Calculated properties

Calculations on tetragonal WNbVC3 (I4mm) with HSE06 yield a K0 of 338 GPa.

With LDA, we obtain for PbGe7 (P-4m2) a K0 of 64 GPa.

With SOGGA11, we obtain for tetragonal Al2RuCa (P4/mmm) a K0 of 72 GPa.

With HSE06, we obtain for cubic Ag2ScY (Fm-3m) a K0 of 74 GPa.

With PBEsol, we obtain for orthorhombic IrPd2Mo (Cmcm) a K0 of 273 GPa.

With MACE-MPA-0 (machine-learned potential), we obtain for triclinic ordered H2Mg0.5Cd0.5O2 (P1) a K0 of 64 GPa.

With PBEsol, we obtain for Ag2YInI6 (R3) a K0 of 25 GPa.

Calculations on trigonal Ni3Ag2Co3 (P3m1) with PBEsol yield a K0 of 188 GPa.

Calculations on trigonal WZnF6 (P312) with MACE-MPA-0 (machine-learned potential) yield a K0 of 45 GPa.

With PET-OMat-S (machine-learned potential), we obtain for rhombohedral ordered Cd0.6Mg0.4Se0.2Te0.8 (R3m) a K0 of 36 GPa.

Calculations on CsRbK2I4 (P2/m) with PET-OMat-S+D3(BJ) (machine-learned potential) yield a K0 of 12 GPa.

Calculations on tetragonal GaZn2SrSi (I4mm) with PBEsol yield a K0 of 68 GPa.

With HSE12, we obtain for tetragonal Ru2NbTi (P4/mmm) a K0 of 260 GPa.

Calculations on monoclinic SnCaBr4 (C2/m) with LDA yield a K0 of 21 GPa.

With PBEsol, we obtain for orthorhombic CuPd4La (Cmmm) a K0 of 144 GPa.

Calculations on hexagonal La2O (P6_3mc) with PBEsol yield a K0 of 51 GPa.

Calculations on hexagonal SnPdLa (P6_3/mmc) with PBEsol yield a K0 of 76 GPa.

With HSE06, we obtain for BaHf2As2 (I4/mmm) a K0 of 56 GPa.

With HSEsol, we obtain for triclinic HgAsAlSeTe3 (P1) a K0 of 24 GPa.

With PET-OMat-S (machine-learned potential), we obtain for tetragonal Pt4Ti3 (I4/mmm) a K0 of 173 GPa.

Calculations on rhombohedral ordered Mg0.25Hg0.5Zn0.25S (R3m) with PET-OMAD-S (machine-learned potential) yield a K0 of 61 GPa.

With PBEsol, we obtain for Ge5SiN8 (R-3m) a K0 of 244 GPa.

With HSE06, we obtain for rhombohedral MnTi3Hf2 (R-3m) a K0 of 130 GPa.

Calculations on GaSiP (R3m) with PET-OMAD-S (machine-learned potential) yield a K0 of 80 GPa.